{"compound": "penetration of atomic fluorine into the silicon-terminated (111) surface of CoSi2", "system": "F overlayer of areal density 4.0 nm⁻² (2 atoms per cell), most weakly held atom penetrating from its optimal site on the surface to its optimal site no more than 2.58 Å beneath it, remainder left adsorbed", "method": "rev-vdW-DF2", "remark": "not checked against measurements; the thin clean slab is slightly more stable with its upper planes slid", "overall activation barrier Ea (not ZPE-corrected) [eV]": 4.28, "zero-point vibrational energy (ZPVE) correction to the barrier height [eV]": -0.02, "preexponential factor A at 300 °C [s⁻¹]": 1.3e+12}
{"compound": "Cl-covered Si(001)-2×1 with rebonded SB steps", "system": "reaction H2(g) + Cl* → H* + HCl(g) (exchange with a surface group; the two bonds swap partners) at a surface Si atom that is rebonded to a step, 4.73 nm² cell", "method": "r2SCAN+rVV10", "remark": "not checked against measurements; includes a rearrangement after desorption", "maximum uphill energy along the full pathway through desorption, from any state to any later one [eV]": 1.99}
{"compound": "outward diffusion of N at the Ru(0001) surface", "system": "1.7 N atoms/nm², from its most stable site up to 2.15 Å deep to that on the surface", "method": "BEEF-vdW on rescaled rev-vdW-DF2 geometries", "overall activation barrier Ea (not ZPE-corrected) [eV]": 0.50}
{"compound": "outward diffusion of B at the ferromagnetic Co(0001) surface", "system": "2.1 B atoms/nm², from the lowest-energy site at a depth of 2.15–4.3 Å to the lowest-energy site within 2.15 Å below the surface", "method": "RPBE on rescaled rev-vdW-DF2 geometries", "remark": "not checked against measurements; a lower route may have been missed", "overall activation barrier Ea (not ZPE-corrected) [eV]": 1.62}